Relaxed structures from a DFT study of Si on Al's site near the interface of Al2O3 on Si(001)

They can include metastable forms and reference structures, such as a clean host or a free molecule. Learned potentials proposed many of the starting structures, and made any amorphous part.

A periodic cell (Al53H4O93Si105, charge +1), relaxed in r2SCAN:
255
Lattice="10.8885 0 0 0 10.8885 0 0.0498 0.3116 31.9149" pbc="T T T"
O 4.047 7.094 0.076
Si 0.255 5.318 0.511
Si 5.122 5.933 0.532
Si 6.011 10.449 0.478
Si 8.386 2.595 0.552
Si 7.736 8.775 0.619
Si 10.712 0.448 0.668
Si 2.568 3.21 0.676
Si 3.051 8.263 0.667
Si 6.874 1.349 1.83
Si 1.399 6.978 1.791
Si 6.813 6.989 1.834
Si 1.439 1.568 1.943
Si 9.584 4.182 1.863
Si 9.5 9.702 1.861
Si 4.109 4.354 1.973
Si 4.307 9.691 1.967
Si 5.517 2.847 3.142
Si 2.845 0.164 3.218
Si 8.212 5.599 3.153
Si 0.038 8.32 3.158
Si 8.212 0.142 3.334
Si 0.014 2.866 3.314
Si 2.713 5.671 3.303
Si 5.535 8.282 3.355
Si 6.86 4.223 4.535
Si 1.419 9.681 4.539
Si 4.158 1.542 4.59
Si 1.388 4.257 4.638
Si 9.563 6.964 4.555
Si 9.569 1.507 4.673
Si 4.109 6.969 4.667
Si 6.88 9.649 4.693
Si 5.493 5.565 5.942
Si 0.071 0.129 5.957
Si 5.49 0.161 5.983
Si 2.772 2.878 5.961
Si 8.193 2.893 5.973
Si 0.02 5.616 5.97
Si 2.746 8.342 5.975
Si 8.242 8.287 6.004
Si 1.413 1.5 7.329
Si 4.134 4.228 7.321
Si 9.558 4.246 7.338
Si 6.847 6.923 7.333
Si 1.398 6.968 7.338
Si 4.112 9.685 7.34
Si 9.606 9.669 7.336
Si 6.849 1.521 7.35
Si 2.752 0.138 8.71
Si 8.233 0.143 8.688
Si 0.03 2.858 8.685
Si 5.476 2.881 8.698
Si 2.774 5.588 8.679
Si 8.204 5.586 8.715
Si 0.05 8.323 8.711
Si 5.479 8.302 8.684
Si 4.118 1.507 10.039
Si 1.399 4.226 10.031
Si 6.863 9.661 10.037
Si 9.569 1.5 10.09
Si 6.846 4.221 10.074
Si 4.131 6.933 10.069
Si 9.563 6.976 10.055
Si 1.391 9.67 10.096
Si 5.516 0.167 11.367
Si 2.736 2.839 11.39
Si 8.175 2.848 11.449
Si 0.037 5.603 11.376
Si 5.526 5.599 11.448
Si 2.751 8.279 11.426
Si 8.202 8.311 11.442
Si 0.022 0.129 11.482
Si 4.148 4.165 12.704
Si 9.537 4.28 12.726
Si 4.174 9.673 12.674
Si 1.395 1.509 12.819
Si 6.826 1.468 12.843
Si 1.37 6.918 12.796
Si 6.895 6.952 12.862
Si 9.512 9.665 12.861
Si 2.804 5.499 14.028
Si 10.838 2.928 14.081
Si 5.51 8.401 14.107
Si 2.84 10.968 14.066
Si 5.438 2.842 14.17
Si 8.263 5.559 14.245
Si 10.86 8.255 14.185
Si 8.144 11.02 14.289
Si 4.128 6.958 15.275
Si 1.434 4.171 15.406
Si 1.418 9.656 15.382
Si 9.489 1.642 15.544
Si 6.809 4.178 15.543
Si 4.09 1.445 15.561
Si 9.584 6.922 15.722
Si 6.753 9.655 15.719
Si 0.451 0.588 16.44
Si 2.165 2.253 16.597
Si 2.647 8.117 16.634
Si 5.662 5.88 16.653
Si 0.503 5.779 16.807
Si 7.938 8.076 17.049
Si 5.578 0.396 17.091
Si 7.93 2.714 17.051
O 1.561 6.992 17.218
O 6.826 6.869 17.326
O 6.938 1.365 17.524
H 4.863 5.34 17.773
O 3.574 8.718 17.806
H 0.142 0.289 17.867
O 2.247 2.31 18.269
O 0.414 5.011 18.268
O 8.436 8.745 18.437
O 8.234 3.322 18.499
O 5.197 0.328 18.75
Al 1.135 3.597 19.243
Al 1.606 0.826 19.305
O 1.503 10 19.295
Al 6.998 0.886 19.405
O 2.574 4.673 19.526
Al 3.721 8.261 19.456
O 8.757 0.6 19.611
O 0.336 2.053 19.643
O 5.431 7.624 19.575
O 5.488 4.655 19.844
Al 1.199 6.016 19.765
O 7.923 5.618 19.856
Al 6.262 6.166 19.983
O 2.256 7.457 20.037
Al 8.613 9.642 19.952
Al 7.559 3.785 20.14
O 10.703 7.151 20.116
O 6.555 2.264 20.353
Al 0.851 8.751 20.353
O 6.88 10.203 20.443
Al 4.433 11.051 20.416
O 2.878 0.991 20.557
Al 9.824 1.624 20.589
Al 3.938 4.407 20.555
O 0.453 4.605 20.68
Al 9.104 6.648 20.689
O 4.277 9.362 20.738
O 10.15 9.579 20.789
Al 6.018 8.662 20.995
O 8.05 8.1 21.093
O 9.06 3.153 21.162
O 4.136 3.029 21.632
O 6.068 6.622 21.759
O 5.128 0.733 21.977
O 10.656 0.91 21.967
O 3.386 5.461 21.997
Al 2.932 1.792 22.13
Al 5.838 2.494 22.078
O 6.916 4.045 22.074
Al 10.392 4.439 22.139
O 1.359 9.223 22.107
O 9.079 5.7 22.217
O 1.603 2.932 22.503
Al 10.6 10.025 22.487
Al 4.618 6.459 22.74
O 6.208 9.101 22.76
Al 6.662 10.897 22.827
O 7.343 1.65 22.912
Al 2.157 4.559 22.944
Al 8.218 8.422 22.891
Al 8.315 3.099 22.972
O 0.705 5.529 23.118
Al 7.206 5.567 23.096
O 10.003 8.289 23.18
O 8.358 10.208 23.169
O 3.972 7.969 23.289
O 2.267 0.711 23.44
O 10.074 3.126 23.438
Al 2.425 8.795 23.386
Al 0.398 1.751 23.473
Al 10.921 6.978 23.949
O 5.263 2.71 23.985
O 5.471 5.561 23.97
O 7.652 7.131 23.954
O 10.665 10.903 24.19
O 7.975 4.346 24.304
Al 5.036 9.149 24.273
O 2.986 4.103 24.434
O 1.478 7.855 24.549
O 5.788 10.796 24.485
Al 4.744 4.202 24.711
O 3.193 9.743 24.8
Al 9.063 10.547 24.783
Si 2.286 0.477 25.106
Al 5.173 1.388 25.102
O 1.205 1.953 25.283
O 10.235 6.223 25.385
Al 8.885 5.078 25.591
Al 7.417 7.679 25.64
O 8.506 9.101 25.643
O 3.535 1.351 25.727
O 5.729 8.275 25.655
Al 2.246 3.3 25.886
Al 2.081 8.473 26.134
O 8.537 0.668 26.152
O 1.468 10.39 26.291
O 7.708 6.09 26.435
O 4.474 4.36 26.485
O 1.823 5.007 26.502
O 5.897 2.068 26.568
O 9.909 4.24 26.794
O 3.503 7.457 26.75
Al 0.257 5.848 26.957
Al 3.381 5.733 27.066
Al 7.38 1.429 27.196
O 0.866 7.632 27.161
Al 8.228 9.796 27.319
Al 5.204 8.127 27.419
O 2.71 2.912 27.678
Al 4.754 2.913 27.694
O 7.311 8.306 27.677
Al 0.405 10.942 27.663
O 9.966 9.771 27.849
Al 9.69 3.033 28.007
O 7.981 2.707 28.192
Al 7.647 6.604 28.152
O 7.07 10.923 28.199
O 10.624 1.567 28.307
O 5.681 6.578 28.271
O 4.703 9.473 28.335
O 9.538 6.852 28.383
Al 10.654 8.196 28.434
O 0.574 5.262 28.688
O 4.432 1.396 28.751
O 3.339 5.284 28.841
O 1.789 10.929 28.848
Al 2.697 1.538 28.894
O 5.633 3.826 28.95
Al 1.928 4.212 28.956
Al 5.468 10.789 29.11
O 8.01 5.284 29.306
Al 5.021 5.442 29.427
Al 7.306 3.701 29.552
Al 9.864 5.446 29.617
O 9.953 3.559 29.685
O 1.672 2.675 29.875
O 0.477 8.631 29.887
Al 10.86 2.096 30.195
Al 1.391 9.956 30.338
O 5.714 10.952 30.819
O 0.426 0.456 31.007
O 5.562 5.564 31.035
H 8.196 8.705 31.145
O 7.566 3.193 31.152
O 10.318 6.071 31.155
O 2.646 9.59 31.41
H 3.439 2.902 31.511
O 9.801 1.996 31.86
O 1.507 4.568 31.892

A periodic cell (Al53H4O93Si105, charge +1), relaxed in r2SCAN:
255
Lattice="10.8885 0 0 0 10.8885 0 0.0498 0.3116 31.9149" pbc="T T T"
O 4.08 7.122 0.049
Si 8.403 2.591 0.518
Si 0.256 5.4 0.485
Si 5.149 5.963 0.527
Si 6.041 10.457 0.463
Si 10.73 0.459 0.625
Si 2.615 3.268 0.592
Si 3.091 8.305 0.627
Si 7.77 8.792 0.597
Si 6.892 1.365 1.816
Si 9.634 4.168 1.825
Si 1.444 7.016 1.769
Si 6.848 7.011 1.817
Si 9.528 9.72 1.841
Si 1.452 1.625 1.873
Si 4.113 4.397 1.955
Si 4.337 9.713 1.953
Si 5.524 2.862 3.114
Si 8.255 5.61 3.114
Si 0.058 8.338 3.139
Si 2.866 0.209 3.167
Si 8.234 0.155 3.315
Si 0.047 2.88 3.299
Si 2.72 5.692 3.297
Si 5.559 8.297 3.339
Si 6.884 4.24 4.497
Si 9.587 6.975 4.535
Si 1.443 9.714 4.501
Si 4.173 1.562 4.569
Si 1.404 4.274 4.631
Si 9.591 1.518 4.651
Si 4.132 6.987 4.65
Si 6.902 9.664 4.677
Si 0.092 0.14 5.938
Si 2.79 2.892 5.948
Si 8.21 2.906 5.946
Si 5.518 5.577 5.919
Si 2.765 8.368 5.948
Si 5.506 0.175 5.962
Si 0.035 5.631 5.96
Si 8.262 8.297 5.985
Si 1.43 1.511 7.314
Si 6.867 1.534 7.329
Si 4.158 4.24 7.303
Si 9.57 4.256 7.322
Si 6.866 6.934 7.316
Si 1.417 6.988 7.317
Si 4.13 9.7 7.324
Si 9.625 9.678 7.317
Si 2.767 0.147 8.697
Si 8.248 0.151 8.669
Si 0.043 2.866 8.669
Si 5.493 2.889 8.684
Si 2.793 5.602 8.658
Si 8.216 5.594 8.702
Si 0.066 8.332 8.697
Si 5.495 8.311 8.668
Si 4.133 1.514 10.027
Si 1.415 4.235 10.013
Si 9.578 6.982 10.042
Si 6.879 9.669 10.023
Si 9.582 1.506 10.076
Si 6.859 4.228 10.063
Si 4.147 6.941 10.056
Si 1.406 9.677 10.085
Si 5.528 0.17 11.356
Si 2.749 2.845 11.378
Si 8.186 2.851 11.438
Si 0.05 5.606 11.363
Si 5.537 5.603 11.438
Si 2.764 8.283 11.416
Si 8.214 8.315 11.431
Si 0.033 0.133 11.47
Si 4.16 4.168 12.698
Si 9.55 4.281 12.716
Si 4.187 9.675 12.666
Si 1.406 1.512 12.807
Si 6.835 1.471 12.835
Si 1.383 6.918 12.785
Si 6.907 6.953 12.852
Si 9.524 9.668 12.853
Si 2.811 5.496 14.024
Si 10.845 2.926 14.074
Si 5.519 8.399 14.101
Si 2.851 10.97 14.056
Si 5.447 2.842 14.169
Si 8.272 5.556 14.238
Si 10.871 8.252 14.175
Si 8.149 11.02 14.28
Si 4.138 6.953 15.271
Si 1.441 4.164 15.401
Si 1.431 9.652 15.37
Si 9.493 1.639 15.538
Si 6.822 4.173 15.545
Si 4.093 1.446 15.56
Si 9.593 6.919 15.711
Si 6.759 9.656 15.713
Si 0.451 0.576 16.428
Si 2.161 2.243 16.599
Si 2.654 8.111 16.629
Si 5.672 5.875 16.654
Si 0.507 5.77 16.802
Si 7.947 8.075 17.039
Si 5.577 0.393 17.093
Si 7.935 2.701 17.063
O 1.562 6.987 17.191
O 6.834 6.873 17.305
O 6.939 1.355 17.525
H 0.134 0.259 17.849
H 4.883 5.331 17.779
O 3.573 8.697 17.813
O 2.227 2.29 18.27
O 0.416 5.001 18.259
O 8.446 8.735 18.426
O 8.24 3.297 18.515
O 5.187 0.324 18.746
Al 1.591 0.798 19.313
Al 1.102 3.573 19.251
O 1.47 9.975 19.294
Al 6.991 0.863 19.417
Al 3.71 8.221 19.462
O 8.747 0.573 19.619
O 0.317 2.021 19.646
O 2.539 4.637 19.561
O 5.414 7.569 19.595
Al 1.173 5.985 19.79
O 5.444 4.619 19.863
O 7.903 5.573 19.881
Al 6.239 6.112 20.03
O 2.236 7.427 20.032
Al 8.598 9.611 19.955
O 10.68 7.121 20.13
Al 7.57 3.742 20.172
O 6.551 2.236 20.374
Al 0.826 8.724 20.358
O 6.864 10.166 20.42
Al 4.424 11.032 20.42
O 2.864 0.963 20.56
Al 9.816 1.584 20.608
Al 3.904 4.364 20.585
O 0.389 4.576 20.668
Al 9.087 6.606 20.717
O 4.267 9.34 20.721
O 10.127 9.548 20.796
Al 6.003 8.636 20.99
O 8.027 8.061 21.096
O 9.052 3.109 21.19
O 4.115 2.982 21.653
O 6.061 6.567 21.789
O 5.127 0.697 21.982
O 10.654 0.868 21.975
O 3.361 5.413 22.03
Al 2.894 1.759 22.141
Al 5.819 2.468 22.112
O 6.911 4.008 22.104
O 1.329 9.171 22.111
Al 10.38 4.386 22.159
O 9.067 5.661 22.248
O 1.577 2.912 22.513
Al 10.569 9.982 22.501
Al 4.607 6.403 22.76
O 6.187 9.064 22.752
Al 6.646 10.861 22.839
O 7.323 1.619 22.949
Al 8.184 8.383 22.903
Al 8.299 3.065 23.017
Al 2.147 4.518 23
O 0.684 5.477 23.134
Al 7.181 5.53 23.134
O 9.971 8.245 23.182
O 8.341 10.173 23.155
O 3.954 7.92 23.261
O 2.212 0.674 23.433
Al 2.391 8.704 23.379
Al 0.387 1.694 23.496
O 10.058 3.075 23.467
O 5.241 2.701 24.017
O 5.453 5.515 23.994
Al 10.877 6.926 23.953
O 7.618 7.105 23.986
O 10.622 10.868 24.201
O 7.962 4.32 24.349
Al 4.992 9.116 24.265
O 2.96 4.052 24.494
O 5.797 10.747 24.487
O 1.448 7.777 24.552
Al 4.72 4.186 24.79
O 3.15 9.663 24.76
Al 9.013 10.537 24.783
Si 2.291 0.392 25.095
Al 5.177 1.345 25.104
O 1.198 1.893 25.306
O 10.194 6.207 25.403
Al 8.836 5.096 25.637
O 8.451 9.099 25.646
O 3.579 1.144 25.693
Al 7.349 7.681 25.669
O 5.643 8.233 25.661
Al 2.139 3.297 25.925
O 8.494 0.672 26.149
Al 2.018 8.419 26.142
O 1.437 10.319 26.277
O 1.747 4.989 26.517
O 7.662 6.101 26.483
O 5.869 2.082 26.57
O 4.489 4.457 26.551
O 3.415 7.411 26.833
O 9.881 4.303 26.875
Al 0.239 5.829 26.982
Al 7.35 1.444 27.205
Al 3.268 5.672 27.176
O 0.768 7.618 27.157
Al 8.182 9.807 27.319
Al 5.117 8.118 27.436
O 2.84 2.787 27.494
Al 0.387 10.959 27.627
Al 4.704 2.921 27.682
O 7.228 8.331 27.655
O 9.929 9.802 27.854
Al 9.669 3.065 28.048
O 7.965 2.716 28.211
Al 7.566 6.646 28.193
O 7.033 10.938 28.204
O 10.586 1.582 28.306
O 5.633 6.609 28.35
Al 10.606 8.227 28.448
O 4.65 9.48 28.352
O 9.4 6.97 28.51
O 4.43 1.418 28.822
Al 2.688 1.636 28.818
O 0.528 5.434 28.804
O 1.778 11.01 28.808
O 5.587 3.831 28.962
O 3.252 5.275 28.994
Al 5.424 10.804 29.106
O 7.954 5.282 29.317
Al 7.247 3.701 29.548
Al 4.98 5.432 29.459
Al 9.762 5.526 29.631
O 9.981 3.605 29.712
Al 1.754 4.573 29.704
O 1.661 2.754 29.828
O 0.534 8.663 29.852
Al 10.874 2.09 30.134
Al 1.447 10 30.274
O 5.735 10.932 30.817
O 0.459 0.474 30.98
O 7.559 3.195 31.143
O 5.565 5.536 31.06
H 8.226 8.718 31.125
O 10.253 6.133 31.183
H 3.492 2.983 31.427
O 2.679 9.629 31.38
O 1.606 4.71 31.607
O 9.795 1.98 31.822

A periodic cell (Al53H4O93Si105, charge +1), relaxed in r2SCAN:
255
Lattice="10.8885 0 0 0 10.8885 0 0.0498 0.3116 31.9149" pbc="T T T"
O 9.414 1.533 0.135
O 4.001 7.111 0.083
Si 10.597 0.504 0.545
Si 5.955 10.447 0.504
Si 8.279 2.621 0.606
Si 2.516 3.25 0.623
Si 0.206 5.374 0.565
Si 5.091 5.968 0.561
Si 7.699 8.792 0.643
Si 2.991 8.27 0.674
Si 6.742 1.396 1.847
Si 9.505 9.71 1.823
Si 1.337 1.607 1.86
Si 9.555 4.162 1.883
Si 1.39 6.974 1.852
Si 6.777 7.012 1.859
Si 4.027 4.394 1.967
Si 4.243 9.699 1.978
Si 2.762 0.204 3.171
Si 5.4 2.856 3.162
Si 8.181 5.606 3.156
Si 10.863 8.316 3.167
Si 8.169 0.157 3.279
Si 10.875 2.869 3.327
Si 2.676 5.672 3.356
Si 5.482 8.296 3.369
Si 6.804 4.223 4.522
Si 1.369 9.693 4.519
Si 4.068 1.541 4.6
Si 9.515 6.961 4.573
Si 9.516 1.5 4.655
Si 1.344 4.248 4.666
Si 4.079 6.976 4.694
Si 6.849 9.671 4.673
Si 0.018 0.124 5.95
Si 5.439 0.162 5.97
Si 2.715 2.87 5.993
Si 8.142 2.885 5.959
Si 5.459 5.561 5.955
Si 10.861 5.611 5.984
Si 8.191 8.294 6.003
Si 2.699 8.354 5.971
Si 1.358 1.482 7.341
Si 6.805 1.512 7.344
Si 4.099 4.217 7.331
Si 9.51 4.229 7.339
Si 6.811 6.919 7.34
Si 1.359 6.965 7.339
Si 4.075 9.679 7.34
Si 9.564 9.66 7.337
Si 2.712 0.122 8.712
Si 8.189 0.13 8.688
Si 10.869 2.841 8.694
Si 5.44 2.866 8.704
Si 2.737 5.579 8.682
Si 8.165 5.572 8.718
Si 5.438 8.289 8.69
Si 10.897 8.31 8.713
Si 4.084 1.483 10.041
Si 1.366 4.203 10.034
Si 6.829 9.641 10.044
Si 9.528 1.477 10.099
Si 6.813 4.202 10.078
Si 4.098 6.913 10.076
Si 9.531 6.953 10.059
Si 1.357 9.647 10.099
Si 5.48 0.142 11.374
Si 2.706 2.81 11.395
Si 10.892 5.577 11.381
Si 2.716 8.256 11.431
Si 8.171 8.283 11.447
Si 8.138 2.824 11.457
Si 5.495 5.573 11.454
Si 10.879 10.99 11.487
Si 4.13 4.124 12.71
Si 9.508 4.248 12.732
Si 4.14 9.645 12.682
Si 1.372 1.472 12.827
Si 1.344 6.884 12.799
Si 6.795 1.437 12.85
Si 6.869 6.919 12.869
Si 9.49 9.63 12.867
Si 2.778 5.454 14.021
Si 10.811 2.889 14.081
Si 5.476 8.365 14.108
Si 2.817 10.933 14.09
Si 5.418 2.805 14.192
Si 10.841 8.218 14.194
Si 8.238 5.521 14.257
Si 8.115 10.982 14.288
Si 4.11 6.899 15.267
Si 1.416 4.123 15.4
Si 1.406 9.6 15.407
Si 9.474 1.591 15.543
Si 4.078 1.405 15.593
Si 6.803 4.126 15.571
Si 9.572 6.879 15.726
Si 6.727 9.613 15.717
Si 0.43 0.534 16.451
Si 2.135 2.203 16.6
Si 2.641 8.045 16.64
Si 5.647 5.833 16.656
Si 0.487 5.719 16.806
Si 7.917 8.036 17.034
Si 5.581 0.35 17.119
Si 7.947 2.656 17.075
O 1.549 6.926 17.241
O 6.82 6.819 17.325
O 6.952 1.308 17.559
H 4.852 5.313 17.789
O 3.612 8.618 17.792
H 0.119 0.284 17.896
O 2.169 2.239 18.282
O 0.398 4.924 18.253
O 8.395 8.731 18.418
O 8.29 3.223 18.533
O 5.214 0.282 18.791
O 1.598 9.908 19.241
Al 1.615 0.737 19.302
Al 1.061 3.505 19.277
Al 7.017 0.846 19.434
Al 3.759 8.175 19.444
O 2.518 4.559 19.557
O 5.465 7.527 19.569
O 8.77 0.545 19.697
Al 1.195 5.931 19.744
O 0.372 1.927 19.808
O 5.427 4.58 19.863
O 7.951 5.502 19.869
Al 8.627 9.569 19.945
Al 6.279 6.042 19.962
O 2.289 7.362 20.02
O 10.723 7.095 20.088
Al 7.679 3.671 20.199
Al 0.906 8.665 20.277
O 6.6 2.212 20.415
Al 4.425 10.985 20.442
O 6.906 10.148 20.506
O 2.853 0.893 20.604
Al 3.894 4.299 20.562
O 0.359 4.564 20.648
Al 9.143 6.541 20.694
O 4.317 9.282 20.726
O 10.227 9.554 20.664
Al 9.862 1.478 20.751
Al 6.057 8.542 20.975
O 8.132 8.029 21.08
O 9.115 3.037 21.241
O 4.099 2.921 21.651
O 6.15 6.533 21.729
O 5.195 0.668 21.956
O 3.394 5.35 22.002
Al 2.803 1.777 22.13
Al 5.825 2.458 22.132
O 6.967 3.967 22.111
O 1.366 9.131 22.062
O 10.651 0.767 22.207
Al 10.444 4.357 22.185
O 9.114 5.627 22.245
Al 10.549 9.851 22.374
O 1.533 2.949 22.529
Al 6.745 10.82 22.612
Al 4.688 6.305 22.675
O 6.317 9.007 22.714
Al 8.239 8.353 22.913
O 8.51 10.161 22.937
O 7.44 1.56 23.014
Al 2.195 4.515 23.025
Al 8.333 3.069 23.062
O 0.749 5.495 23.114
Al 7.242 5.507 23.126
O 4.063 7.824 23.115
O 10.048 8.24 23.17
Al 2.506 8.574 23.231
O 2.14 0.766 23.519
O 10.075 3.119 23.519
Al 0.364 1.739 23.701
O 5.512 5.465 23.933
Al 0.058 6.918 23.948
O 5.303 2.707 23.991
O 7.664 7.071 23.977
Al 5.131 9.088 24.13
O 7.973 4.326 24.383
O 3.399 9.673 24.378
O 6.019 10.731 24.387
O 2.991 4.042 24.523
O 1.553 7.781 24.5
Al 8.656 10.778 24.635
O 10.355 0.358 24.713
Al 4.765 4.193 24.807
Si 2.677 11.047 24.952
Al 5.439 1.348 25.085
O 10.214 6.205 25.358
O 8.266 9.232 25.409
O 1.071 2.045 25.468
O 3.824 0.996 25.617
Al 7.307 7.734 25.63
O 5.573 8.183 25.568
Al 8.825 5.142 25.666
Al 2.126 3.359 25.967
O 1.635 10.276 26.03
O 8.196 0.779 26.101
Al 1.955 8.368 26.154
Al 0.083 0.498 26.44
O 6.006 2.285 26.521
O 4.566 4.658 26.53
O 7.702 6.208 26.516
O 1.739 5.02 26.59
O 9.864 4.399 26.924
O 3.368 7.492 26.856
Al 0.209 5.853 26.979
O 0.639 7.664 27.055
Al 8.117 9.97 27.126
Al 3.26 5.738 27.232
O 3.11 2.766 27.301
O 9.936 10.039 27.344
Al 7.373 1.614 27.382
Al 5.109 8.232 27.386
O 7.138 8.48 27.47
Al 4.872 3.14 27.628
O 10.701 1.647 27.835
Al 9.812 3.163 28.146
Al 7.52 6.847 28.198
Al 10.544 8.611 28.195
O 4.68 9.651 28.242
O 7.145 11.024 28.288
O 8.09 2.849 28.382
O 5.625 6.783 28.418
O 9.231 7.505 28.603
Al 3.039 1.671 28.691
O 4.761 1.569 28.759
O 0.351 5.648 28.825
O 5.687 4.068 28.918
O 1.899 0.398 28.979
O 3.166 5.347 28.995
Al 5.535 10.862 29.118
O 8.121 5.491 29.305
Al 0.602 1.728 29.54
Al 4.88 5.57 29.491
Al 7.308 3.953 29.612
O 0.506 8.851 29.613
O 2.079 2.8 29.653
O 10.628 3.351 29.685
Al 1.409 4.46 29.717
Al 9.755 6.194 29.678
Al 1.449 10.086 30.227
O 5.65 10.888 30.848
O 0.364 0.538 30.913
O 5.552 5.609 31.065
O 7.601 3.449 31.194
H 8.098 8.709 31.156
O 10.248 6.298 31.3
O 2.525 9.557 31.425
H 3.427 2.935 31.514
O 1.478 4.662 31.629
